Computed values

Formula; Symmetry; Theory; Remark; Formation energy [eV per atom]
AuRhCu₂; P4/mmm; LDA; doubtful: it relaxed to a cell whose proportions differ from the given one's by over 8%; 0.08
CdHg₂ZnTe₄; R3m; PET-OMAD-S (machine-learned potential); -; -0.25
MoRh; P4/mmm; GGA-PBEsol; -; -0.20
Li2NbPO6; R-3; r2SCAN+D3(BJ)-ATM; -; -2.47